DFT results

formula & space group & system & functional & result \\
\hline
vacancy-ordered double perovskite Cs$_2$SnCl$_6$ & - & (001) plane strained biaxially by +1%, remaining dimensions unchanged & r2SCAN & mean nearest-neighbor separation 2.736 Å; smallest first-neighbour distance of cesium 3.720 Å; maximum first-shell Cs–neighbour separation r$_{max}$ 3.738 Å \\
InAl2P2As & I-4m2 & on the lattice of GaAl2P2As & PBEsol & mean nearest-neighbor separation 2.361 Å; In-site bond length averaged over the 4 nearest neighbours 2.469 Å \\
NiSi & Pnma, orthorhombic & keeping the PtSi lattice & PBEsol & mean nearest-neighbor separation 2.387 Å; Ni-site bond length averaged over the 10 nearest neighbours 2.666 Å \\
rock-salt BaS & Fm-3m & +1.5% biaxial strain in the (111) plane, other dimensions held & r2SCAN & mean nearest-neighbor separation 3.243 Å; smallest first-neighbour distance of sulfur 3.243 Å; maximum first-shell S–neighbour separation r$_{max}$ 3.243 Å \\
Sc3AlC & Pm-3m & on the lattice of Ti3AlC & r2SCAN & mean nearest-neighbor separation 2.256 Å; Sc-site bond length averaged over the 2 nearest neighbours 2.084 Å \\
AlBNAs & R3m & -3% biaxial strain in the (0001) plane, other dimensions held & PBEsol & mean nearest-neighbor separation 1.762 Å; smallest first-neighbour distance of nitrogen 1.567 Å; maximum first-shell N–neighbour separation r$_{max}$ 1.567 Å \\
YMg & Pm-3m, cubic & keeping the YZn lattice & PBEsol & mean nearest-neighbor separation 3.050 Å; Mg-site bond length averaged over the 8 nearest neighbours 3.050 Å \\
gamma-TiAl & - & -2.4% [110] uniaxial strain, lateral dimensions fixed & PBEsol & mean nearest-neighbor separation 2.764 Å; smallest first-neighbour distance of titanium 2.764 Å; maximum first-shell Ti–neighbour separation r$_{max}$ 2.824 Å \\
γ-LiBO$_2$ & - & (001) plane strained biaxially by +1.5%, remaining dimensions unchanged & PBEsol & mean nearest-neighbor separation 1.617 Å; smallest first-neighbour distance of oxygen 1.493 Å; maximum first-shell O–neighbour separation r$_{max}$ 1.493 Å \\
hexagonal close-packed Mg & - & (0001) plane strained biaxially by +3%, remaining dimensions unchanged & PBEsol & mean nearest-neighbor separation 3.191 Å; smallest first-neighbour distance of magnesium 3.191 Å; maximum first-shell Mg–neighbour separation r$_{max}$ 3.277 Å \\
In2AlN3 & I-4m2 & +3.6% uniaxial strain along [001], other dimensions held & PBEsol & mean nearest-neighbor separation 2.060 Å; smallest first-neighbour distance of nitrogen 1.958 Å; maximum first-shell N–neighbour separation r$_{max}$ 2.176 Å \\
InAl$_2$P$_2$Sb & P3m1, trigonal & keeping the InAl$_2$P$_2$As lattice & PBEsol & mean nearest-neighbor separation 2.411 Å; Sb-site bond length averaged over the 4 nearest neighbours 2.644 Å \\
ordered Ta$_{1.5}$Nb$_{0.5}$C & P3m1, trigonal & keeping the Ta$_3$VC$_2$ lattice & r2SCAN & mean nearest-neighbor separation 2.157 Å; Nb-site bond length averaged over the 3 nearest neighbours 2.164 Å \\
BeZnSe$_2$ & R3m, rhombohedral & (0001) plane strained biaxially by +1.5%, remaining dimensions unchanged & PBEsol & mean nearest-neighbor separation 2.295 Å; smallest first-neighbour distance of beryllium 2.220 Å; maximum first-shell Be–neighbour separation r$_{max}$ 2.328 Å \\
Zr$_2$Ga & I4/mcm, tetragonal & keeping the Zr$_2$Ni lattice & PBEsol & mean nearest-neighbor separation 2.694 Å; Ga-site bond length averaged over the 10 nearest neighbours 2.721 Å \\
TaTiC & R3m, rhombohedral & keeping the ZrTiC lattice & r2SCAN & mean nearest-neighbor separation 2.189 Å; Ta-site bond length averaged over the 3 nearest neighbours 2.210 Å \\
LiCd & Fd-3m & on the lattice of LiAl & PBEsol & mean nearest-neighbor separation 2.737 Å; Cd-site bond length averaged over the 8 nearest neighbours 2.737 Å \\
wurtzite BN & - & (11-20) plane strained biaxially by +1.6%, remaining dimensions unchanged & PBEsol & mean nearest-neighbor separation 1.569 Å; smallest first-neighbour distance of boron 1.569 Å; maximum first-shell B–neighbour separation r$_{max}$ 1.601 Å \\
HfNi$_2$ & Fd-3m, cubic & keeping the YNi$_2$ lattice & PBEsol & mean nearest-neighbor separation 2.642 Å; Hf-site bond length averaged over the 16 nearest neighbours 2.962 Å \\
GeSi3 & Fmm2 & +2% uniaxial strain along [100], other dimensions held & r2SCAN & mean nearest-neighbor separation 2.383 Å; smallest first-neighbour distance of germanium 2.406 Å; maximum first-shell Ge–neighbour separation r$_{max}$ 2.439 Å \\
CuAl2-type Ta$_2$Ni & - & keeping the Ta$_2$Si lattice & PBEsol & mean nearest-neighbor separation 2.593 Å; Ni-site bond length averaged over the 10 nearest neighbours 2.607 Å \\
HfWRuC & P-6m2 & on the lattice of HfWAlC & r2SCAN & mean nearest-neighbor separation 2.355 Å; Ru-site bond length averaged over the 12 nearest neighbours 2.967 Å \\
TaN & P-62m & +3% shear strain between [11-20] and [1-100] & PBEsol & mean nearest-neighbor separation 2.072 Å; smallest first-neighbour distance of tantalum 2.026 Å; maximum first-shell Ta–neighbour separation r$_{max}$ 2.162 Å \\
rock-salt NaF & Fm-3m & +1% biaxial strain in the (001) plane, other dimensions held & PBEsol & mean nearest-neighbor separation 2.323 Å; smallest first-neighbour distance of fluorine 2.323 Å; maximum first-shell F–neighbour separation r$_{max}$ 2.346 Å \\